orthorhombic HgMg2Se2Te (#36) by DFT (LDA) (remark: doubtful: it includes the strain energy of another functional's geometry) → heat of formation -0.80 eV per atom
tetragonal ordered ZrSn0.5Si0.5Te (#115) by DFT-r2SCAN → lattice parameter a 3.940 angstrom, c-axis length 8.825 angstrom